DFT results

At the v2-sregTM level, In2SnSe5 (space group P1) shows a hole eff. mass (directional harmonic avg.) of 0.566 m₀.
At the r2SCAN+rVV10 level, Hf3SeS4Te (space group No. 1) (remark: doubtful: it includes the strain energy of another functional's geometry) shows a mixing enthalpy with respect to R3 Hf3Se5Te and R3 Hf3S5Te of -0.084 meV atom⁻¹.
At the GFN1-xTB (tight binding) level, dititanium nitride (space group No. 164) (+1.2% [11-20]/[1-100] shear strain) shows a lowest ω_opt(Γ) (< 0 if imaginary) of 173.3 cm^-1.
At the HSE06+D3 level, Zn2SeCl2 (space group No. 164) (using the Zn2SCl2 cell parameters) (remark: without LO-TO splitting) shows a maximum zone-center phonon frequency (no LO-TO splitting) of 283 cm^-1.
According to MS2, TiNH (space group No. 216) has a calculated lowest direct bandgap of 0.887 eV.
According to SOGGA, ordered Ga0.5Al0.5As (space group No. 166) has a mean density of states in a window of roughly ±0.2 eV centred on E_F of 0.479 states/eV per atom, an average electron speed at the Fermi level of 7.609 10⁵ m/s, a Drude plasma energy ħω_p averaged over directions of 7.104 eV, a basal-plane Drude plasma energy ħω_p of 6.876 eV, a bare c-axis plasma frequency ω_p,c of 7.538 eV and a ρ_0λ averaged over transport directions of 9.008 10⁻¹⁶ Ω m².
According to DD-RSH-CAM, KHgBiF6 (space group P-6) has a calculated energy gap of 6.99 eV.
At the HSE06 level, Heusler HfPd2Sn (space group No. 225) (using the TiPd2Sn cell parameters) shows a calculated energy gap of 0.00 eV.
At the r2SCAN+D3(BJ)-ATM level, HfVInN (space group No. 164) shows a mean density of states in a window of roughly ±0.2 eV centred on E_F of 0.415 states/eV per atom.
According to r2SCAN, TlCdInBr6 (space group No. 149) has a conduction-band effective mass of 0.93 m₀.
At the HSE06 level, KLiSO4 (space group F-43m) shows a formation enthalpy of -2.02 eV atom⁻¹.
At the r2SCAN level, AuAl (space group No. 198) (using the PdAl cell parameters) shows a mean density of states in a window of roughly ±0.2 eV centred on E_F of 0.175 states/eV per atom.
According to WC, calcium zirconium oxide (space group No. 161) has a calculated energy gap of 4.40 eV.
At the LDA level, Ag2CuRu (space group No. 99) shows a mean density of states in a window of roughly ±0.2 eV centred on E_F of 0.952 states/eV per atom and an average electron speed at the Fermi level of 3.453 10⁵ m/s.
According to r2SCAN, Ta3Rh (space group Pm-3n) has a density ρ of 15.76 g/cc, an average distance from each atom to its closest neighbor of 2.648 angstrom, an a-axis length of 5.144 angstrom and a ⟨d⟩ from the Ta site to its 14 NNs of 2.989 angstrom.
When unstrained Pd (Fm-3m) is measured, the plasma energy is 6.5 eV (crystalline, Drude fit). According to AM05, palladium (space group No. 225) (-0.8% (110) biaxial strain) has a mean density of states in a window of roughly ±0.2 eV centred on E_F of 2.190 states/eV per atom, an average electron speed at the Fermi level of 3.018 10⁵ m/s, a Drude plasma energy ħω_p averaged over directions of 7.551 eV, a ρ_0λ averaged over transport directions of 3.997 10⁻¹⁶ Ω m², a strain energy of 1.483 meV atom⁻¹ and an average in-plane stress (tensile positive) of -2.088 GPa.
At the AM05 level, Mn4Pd3Pt (space group No. 123) (remark: not the ground state; doubtful: it includes the strain energy of another functional's geometry) shows a formation enthalpy of -0.10 eV atom⁻¹.
According to DD-RSH-CAM, Ag3SO4F (space group No. 215) (uniaxially strained by -2% along [110]) has a calculated lowest direct bandgap of 5.995 eV.
At the rVV10 level, Au2N2C2SO (space group No. 6) (remark: doubtful) shows a b of 6.556 angstrom and a c-axis lattice parameter of 6.446 angstrom.
According to PET-OMat-S (machine-learned potential), ordered W1.5Mo0.5Co (space group No. 42) has a formation enthalpy of 0.01 eV atom⁻¹.
At the HSE06+BSE level, MgCaO2 (space group No. 160) (at 4 GPa) shows a binding energy of the lowest zero-momentum exciton of 0.719 eV, a photon energy of the first optically allowed exciton resonance of 4.389 eV and a BSE refractive index at 589 nm of 1.866.
At the r2SCAN level, BaIn2O4 (space group No. 11) shows a formation enthalpy of -2.17 eV atom⁻¹.
According to evGW@r2SCAN, ordered MgSe0.25Te0.75 (space group No. 121) ((001) in-plane biaxial strain of +1.6%, no out-of-plane cell relaxation) has a calculated lowest direct bandgap of 3.901 eV.
According to LDA, Na2ZnSiSe4 (space group I-4) has a conduction-band effective mass of 0.20 m₀.